Computed values

formula, symmetry, case, theory, remark, result
Np2Rh2Sn, P4/mbm, -, DFT (PBEsol), -, compression modulus 138 GPa
Be₄MgSSe₄, R3m, +2% biaxial strain in the (10-10) plane, GW (G0W0 from r²SCAN), -, calculated minimum vertical band gap 4.082 eV
SnHgSTe, P2₁/m, -, HSE06 hybrid DFT, -, calculated band gap Eg 0.00 eV
SnCdGeO₅, C2/c, -, SevenNet-l3i5 (machine-learned potential), without LO-TO splitting, highest phonon wavenumber at q = 0 (without LO–TO splitting) 776 cm⁻¹
SnC, P-4m2, -, r2SCAN meta-GGA, -, crystallographic density Dx 6.074 g/cm^3; ⟨dNN⟩ 2.030 angstrom; a 2.929 angstrom; c 16.66 angstrom; average Sn-site bond length (2 nearest neighbors) 2.248 angstrom
InC₁₂, -, 2D form, r2SCAN meta-GGA, doubtful, vacuum work function 3.52 eV
Hf2ZrTiN4, Pmmm, -, DFT (PBEsol), -, lowest zone-center optical phonon frequency (negative if imaginary) 119.0 cm⁻¹
Sn₂CSi₅, Cmm2, -, r2SCAN meta-GGA, -, ΔHf 0.35 eV/atom
FeNi7, P-6m2, -, PET-OMat-S (machine-learned potential), -, C44 65.18 GPa; Hill-averaged Poisson ratio 0.301; polycrystalline longitudinal sound velocity 5.767 km s⁻¹; transverse elastic wave velocity in the polycrystal 3.075 km s⁻¹; Debye temperature ΘD from the average sound velocity 461.4 K
As₂SeSBr₂, Pm, -, r²SCAN+D3(BJ), -, direction-averaged hole mass mh (harmonic mean) 1.128 m_e
C4H6N6O3, C2/c, at 4 GPa, DFT-LDA, -, calculated minimum vertical band gap 2.235 eV
Ga₆IrBa, P4/mmm, -, MS2, -, density of states within about 0.2 eV of the Fermi energy 0.360 states/eV per atom
MgGaF5, C2/c, -, DFT-LDA, -, direction-averaged hole mass mh (harmonic mean) 3.402 m_e
RuAlTa, Pmma, -, PET-OMAD-S (machine-learned potential), without LO-TO splitting, highest phonon wavenumber at q = 0 (without LO–TO splitting) 376 cm⁻¹
RuGe₄, P3₁21, -, PET-OMat-S (machine-learned potential), -, C44 54.42 GPa; Hill-averaged Poisson ratio 0.291; polycrystalline longitudinal sound velocity 4.723 km s⁻¹; transverse elastic wave velocity in the polycrystal 2.565 km s⁻¹; Debye temperature ΘD from the average sound velocity 326.0 K
Ni₇LaO₁₂, Im3̄, at 3 GPa, r2SCAN meta-GGA, -, net magnetic moment μ 0.35 μ_B/atom